First-principles data

aqueous cleavage of the Ga-O bond of Ga(OH)2(H2O)-OIn(OH)2(H2O) (a cluster model of an oxide of In, Ga, Zn or Sn, such as IGZO or ITO) by HF with H3O⁺, explicit solvation by 3 extra waters, 1 molar etchant in preassociated form, bond from metal to entering group formed first
functional: r²SCAN-D4/SMD//B3LYP-D4
remark: this method missed its lab check; includes the metal's uptake of water; the metal may hold too few waters; forms with a further bridge, which can be much lower, were left out
Gibbs free energy of the reactant complex relative to the separated reactants at 25 °C: -100.0 kJ mol⁻¹
activation free energy from the separated reactants to the first transition state (Ga–F bond formation) at 25 °C: -49.0 kJ mol⁻¹
G(first intermediate) − G(separated reactants) at 25 °C (intermediate with the bond intact and a new non-water group on the metal): -116.8 kJ mol⁻¹
G$_{rel}$ of the 2nd TS (H transfer, 25 °C, reference: reactants at infinite separation): -72.2 kJ mol⁻¹
free energy of intermediate 2, with the bond unbroken and a new non-aqua ligand on the metal centre, relative to the isolated reactants at 25 °C: -68.1 kJ mol⁻¹
ΔG$_{PC}$ relative to isolated reactants (T = 25 °C): -86.4 kJ mol⁻¹